Computed values

At the r2SCAN level, an In atom (bonded to 5 O; 2.52 Å from the defect) at interstitial H (charge -1; as a hydroxyl; nearest metals Ga at 2.4 Å, In at 2.5 Å, In at 2.6 Å, In at 2.6 Å and In at 2.9 Å) in amorphous In-Ga mixed oxide with a molar In-to-Ga ratio of 2:1 (remark: not checked against measurements; a learned potential made the glass; it may ionize in a larger cell; metals trap two of the electrons, and in HSE06 such forms are almost never as stable as charge +1; without the cell's charged background, about 0.2 eV higher per unit of positive charge; with the core hole its sign may differ) shows an initial-state chemical shift of the In 1s binding energy from its mean in the defect-free film of 0.12 eV and an initial-state chemical shift of the In 1s XPS binding energy from the same atom's defect-free value of 0.16 eV.
At the r2SCAN level, an In atom (bonded to 6 O; 3.47 Å from the defect) at interstitial H (charge -1; as a hydroxyl; nearest metals Zn at 2.3 Å, In at 2.5 Å, In at 2.7 Å, In at 2.8 Å and In at 2.9 Å) in amorphous In-Zn mixed oxide with a molar In-to-Zn ratio of 2:1 (remark: not checked against measurements; a learned potential made the glass; it may ionize in a larger cell; metals trap two of the electrons, and in HSE06 such forms are almost never as stable as charge +1; without the cell's charged background, about 0.2 eV higher per unit of positive charge; with the core hole its sign may differ) shows an initial-state chemical shift of the In 1s binding energy from its mean in the defect-free film of 0.03 eV and an initial-state chemical shift of the In 1s XPS binding energy from the same atom's defect-free value of -0.06 eV.
At the r2SCAN level, an In atom (bonded to 5 O and 1 H; to 5 O without the defect; 2.17 Å from the defect) at interstitial H (charge -1; as H on metal; nearest metals In at 1.9 Å, In at 2.2 Å, In at 2.7 Å, In at 2.8 Å and Ga at 2.9 Å) in amorphous In-Ga-Zn oxide (In:Ga:Zn = 3:2:1) (remark: not checked against measurements; a learned potential made the glass; usually not the lowest form at this charge; without the cell's charged background, about 0.2 eV higher per unit of positive charge; with the core hole its sign may differ) shows an initial-state chemical shift of the In 1s binding energy from its mean in the defect-free film of 0.22 eV and an initial-state chemical shift of the In 1s XPS binding energy from the same atom's defect-free value of 0.04 eV.
At the r2SCAN level, an In atom (bonded to 6 O; 3.91 Å from the defect) at an O vacancy with one H 3.4 Å away (charge -1; as H on metal; the missing O was bonded to 3 In and 1 Zn; the metals nearest to the vacant site are In at 1.7 Å, In at 2.0 Å, In at 2.4 Å, In at 2.5 Å and Zn at 3.7 Å) in amorphous In-Zn oxide (In:Zn = 5:1) (remark: not checked against measurements; a learned potential made the glass; the structure isn't a minimum in HSE06; it may ionize in a larger cell; metals trap two of the electrons, and in HSE06 such forms are almost never as stable as charge +1; without the cell's charged background, about 0.2 eV higher per unit of positive charge; with the core hole its sign may differ) shows an initial-state chemical shift of the In 1s binding energy from its mean in the defect-free film of -0.24 eV and an initial-state chemical shift of the In 1s XPS binding energy from the same atom's defect-free value of -0.01 eV.